In2CTe (space group R3m), (11-20) surface, 3.9 Å film by DFT-PBEsol -> ionization potential 5.05 eV
trigonal HfSSe (space group P3m1), 2D sheet, 4 ML by PBE+D3(BJ) (remark: doubtful) -> ionization potential 5.73 eV
quartz (SiO2) (space group P3121), (0001)-oriented surface, 9.1 Å thin film by DFT-r2SCAN -> ionization potential 8.70 eV [measured: SiO2 (amorphous): ionisation energy = 9.4 eV]
hexagonal strontium silver arsenide SrAgAs (space group P63/mmc), (11-20)-oriented surface, 8.9 Å thin film by revPBE+D3(BJ) -> ionization potential 3.54 eV